At the MS-PBEl level, a neutral missing lanthanum atom in BaLaMn2S5 in P4/mmm, No. 123 (36 atoms per supercell, pure elements as reference) (remark: not the ground state; doubtful: it includes the strain energy of another functional's geometry) shows a defect formation energy of 7.57 eV.

According to DFT-r2SCAN, a neutral aluminum interstitial in ordered In0.5Al0.5Sb in Pm, No. 6 (48 atoms per supercell, pure elements as reference) (remark: doubtful) has a defect formation energy of 2.41 eV.

According to DFT (LDA), a neutral silver interstitial in NaAgO in Cmme, No. 67 (24 atoms per supercell, pure elements as reference) has a defect formation energy of 2.95 eV.

At the DFT-HSE06 level, neutral antisite niobium on the arsenic sublattice in TiNbCAs in P-3m1, No. 164 (32 atoms per supercell, pure elements as reference) (remark: doubtful: it includes the strain energy of another functional's geometry) shows a defect formation energy of 4.10 eV.

According to SOGGA, a neutral missing antimony atom in Cs2Li4AsSb in Pmm2, No. 25 (32 atoms per supercell, pure elements as reference) has a defect formation energy of 3.35 eV.

At the WC level, neutral antisite silicon on the gold sublattice in BaAu2SiSe4 in I222, No. 23 (32 atoms per supercell, pure elements as reference) (remark: doubtful: it includes the strain energy of another functional's geometry) shows a defect formation energy of 1.39 eV.

At the PET-MAD-S 1.6 (machine-learned potential) level, neutral antisite zinc on the yttrium sublattice in YRhZn in P31m, No. 157 (27 atoms per supercell, pure elements as reference) shows a defect formation energy of 1.71 eV.

At the DFT-HSE06 level, neutral antisite tellurium on the cadmium sublattice (next to 4 Se) in CdHgSeTe in P3m1, No. 156 (32 atoms per supercell, pure elements as reference) (remark: doubtful: it includes the strain energy of another functional's geometry) shows a defect formation energy of 2.60 eV.

At the MS-PBEl level, a neutral O vacancy (next to 1 Ga and 2 Si) in CuGaSi2O6 in R3 (40-atom cell, from the pure elements) (remark: doubtful: it includes the strain energy of another functional's geometry) shows a defect formation energy of 4.11 eV.

At the DFT (LDA) level, a neutral interstitial nitrogen atom in RuCo2NiAl4 in P4/mmm, No. 123 (32 atoms per supercell, pure elements as reference) (remark: doubtful: it includes the strain energy of another functional's geometry) shows a defect formation energy of 0.45 eV.

At the PET-OMat-S (machine-learned potential) level, neutral antisite scandium on the niobium sublattice in Sc2NbZn in P4/mmm, No. 123 (32 atoms per supercell, pure elements as reference) shows a defect formation energy of -0.16 eV.

At the OFR2 level, a neutral titanium interstitial in Ti4ZnInN2 in P-6m2, No. 187 (32 atoms per supercell, pure elements as reference) (remark: doubtful: it includes the strain energy of another functional's geometry) shows a defect formation energy of 0.70 eV.

At the DFT-PBEsol level, a neutral missing nickel atom in Rh7Ni in Fm-3m, No. 225 (supercell of 32 atoms, under nickel-rich conditions) shows a defect formation energy of 1.88 eV.

According to DFT-r2SCAN, a neutral missing mercury atom in CsRbHgSn in Amm2, No. 38 (32 atoms per supercell, pure elements as reference) has a defect formation energy of 1.38 eV.

According to DFT-PBEsol, a neutral missing thallium atom in Na2AgTlF6 in R3, No. 146 (40 atoms per supercell, pure elements as reference) has a defect formation energy of 3.51 eV.

At the PBEsol+D3(BJ)-ATM level, a neutral missing uranium atom in UPS in P4/nmm, No. 129 (24 atoms per supercell, pure elements as reference) (remark: doubtful: it includes the strain energy of another functional's geometry) shows a defect formation energy of 2.97 eV.

According to DFT-HSE06, a neutral Y-on-Na antisite (site 2 of 2) in KNa2YCl6 in R3 (30-atom cell, from the pure elements) (remark: doubtful: it includes the strain energy of another functional's geometry) has a defect formation energy of 2.33 eV.

According to r2SCAN+SOC, a neutral missing tin atom in In5Sn2 in C2/m, No. 12 (supercell of 28 atoms, under indium-rich conditions) (remark: doubtful: it includes the strain energy of another functional's geometry) has a defect formation energy of 0.10 eV.

According to DFT-HSE06, a neutral missing titanium atom in HfTiP in P31m, No. 157 (27 atoms per supercell, pure elements as reference) (remark: doubtful: it includes the strain energy of another functional's geometry) has a defect formation energy of 1.50 eV.

At the DFT (LDA) level, a neutral S vacancy (site 3 of 6) in Mo3VS6Se2 in P3m1 (36-atom cell, from the pure elements) (remark: doubtful: it includes the strain energy of another functional's geometry) shows a defect formation energy of 3.63 eV.

At the r2SCAN+SOC level, neutral antisite tungsten on the ruthenium sublattice (site 2 of 8) in ordered W0.75Mo0.25Ru3 in Pmm2, No. 25 (32 atoms per supercell, pure elements as reference) (remark: doubtful: it includes the strain energy of another functional's geometry) shows a defect formation energy of 0.56 eV.

At the DFT-PBEsol level, a neutral missing palladium atom (next to 2 Co, 6 Ni and 4 Pd) in Co2Pd3Ni3 in Cm, No. 8 (24 atoms per supercell, pure elements as reference) shows a defect formation energy of 1.67 eV.

According to DFT-r2SCAN, a neutral Si vacancy (next to 8 Mo and 2 Ta) in TaMo4Si3 in C2/c (32-atom cell, from the pure elements) has a defect formation energy of 3.11 eV.

According to WC, a neutral Y-on-Sr antisite in SrLaY2Co in P4/mmm (30-atom cell, from the pure elements) (remark: doubtful: it includes the strain energy of another functional's geometry) has a defect formation energy of 0.36 eV.